CrPt6Cu [Fm-3m], neutral Cu vacancy, 32 atoms per supercell by DFT (LDA) -> D(E) averaged from about 0.4 eV below to about 0.4 eV above EF 1.133 states/eV per atom, spin polarization near EF 20.19 %, maximum spin magnetic moment on a single atom 2.475 Bohr magnetons